First-principles data

formula & system & theory & remark & result \\
\hline
a 3-atom Ag cluster on α-cristobalite SiO2(101) with 2.4 OSiMe3 and 2.4 OH per nm² & lowest form found, unreacted with the surface & r2SCAN+rVV10 & this method missed its lab check; an atom lies within the surface; may include a change of the surface itself & binding energy per atom against isolated adatoms (positive if bound) 0.96 eV; energy to detach one atom as an isolated adatom 0.95 eV \\
a 2-atom Fe cluster on bare tetragonal W2N(001), of the β-Mo2N type & lowest form found, including any reaction with the surface & r2SCAN+rVV10 & this method missed its lab check; it reacts with the surface, and a lower structure may well be missing; the slab's magnetism may be an artefact; its magnetic state differs between methods; the surface is metastable, as it has a lower form & binding energy per atom against isolated adatoms (positive if bound) -0.13 eV; energy per atom relative to the bulk metal 0.08 eV; binding energy per atom against free atoms (positive if bound) 4.80 eV \\